Simulation summary

a Ge dangling bond (backed by two Si and one Ge) near the interface of SiO2 on relaxed Si0.5Ge0.5(001), 0.5 Å into the Si0.5Ge0.5 from interface 2, total charge +1, reaction: Ge-H + H on an anion → bare Ge + H2; DFT-HSE06 (remark: one path at one site in one model; this method missed its lab check); ΔE of the initial state vs. lone neutral DB, free H₂ and one hole at E_VBM(Si₀.₅Ge₀.₅) 0.07 eV; activated-complex energy relative to an isolated uncharged dangling bond, H₂ in vacuum and a hole at the Si₀.₅Ge₀.₅ valence-band top 0.50 eV; final-state energy minus the summed energies of the lone neutral dangling bond, gas-phase H₂ and a hole at the Si₀.₅Ge₀.₅ valence band edge 0.30 eV